DFT results

| Compound | Space group | Case | Theory | Remark | Result |
|---|---|---|---|---|---|
| Sc3Y2Ga2N7 | R3m | at 6 GPa | r2SCAN | - | volume 11.4 Å³/atom |
| VPbO3 | P21/m | AFM, alternating (010) planes | r2SCAN | - | magnetic moment 0.00 μB/atom |
| V4Ta3Hf | Cmmm | cell parameters taken from HfTa3Nb4 | PBEsol | - | calculated band gap 0.00 eV |
| SnSiO4 | P4122 | - | OFR2 | - | volume 22.1 Å³/atom |
| AuAg2K3As2 | P21/m | - | PBEsol | - | calculated band gap 0.87 eV |
| AlNiIrCu | Pmmm | - | HSE06 | - | density of states within about 0.2 eV of the Fermi level 0.301 states/eV per atom; mean Fermi velocity 5.550 10⁵ m/s; shear modulus (Hill average) 90.33 GPa; Young's modulus (Hill average) 236.8 GPa; Poisson's ratio (Hill average) 0.311; longitudinal speed of sound in a polycrystal 5.359 km/s |
| Sn4GeSSe9 | Cm | - | r2SCAN+D3(BJ) | - | hole mass (harmonic mean over directions) 0.414 m_e |
| Y2Ni2Ga3 | C2/m | - | SevenNet-l3i5 (machine-learned potential) | - | volume 17.8 Å³/atom |
| Rh2LaO6 | P-31m | (10-10)-plane biaxial strain: +1.2% | PBEsol | - | magnetic moment 0.30 μB/atom |
| C15 NbCo2 | Fd-3m | +3% uniaxial strain along [001], other dimensions held | r2SCAN | - | mean distance to the nearest neighbour 2.497 Å; shortest distance from Co to its first shell of neighbours 2.358 Å; longest distance from Co to its first shell of neighbours 2.394 Å |
| fergusonite LuNbO4 | C2/c | +2% uniaxial strain along [010] | HSE06 | doubtful | electron effective mass 1.37 m_e |
| ZnBa3P2O | P4/mmm | at 3 GPa | HLE17 | doubtful | electron effective mass 0.74 m_e |
| C10H8BrNO2S | P-1 | - | rVV10 | without LO-TO splitting | highest zone-center phonon 3148 cm-1 |
| C16H30Si2 | P-1 | - | TASK | - | hole mass (harmonic mean over directions) 3.122 m_e |
| Ta3ZrC4 | C2/m | uniaxial strain ∥ [100]: -0.8% | r2SCAN | - | longest distance from Zr to its first shell of neighbours 2.303 Å; mean transverse strain 0.203 % |
| Zn2Na2SbAs | P-4m2 | - | r2SCAN | - | volume 22.6 Å³/atom |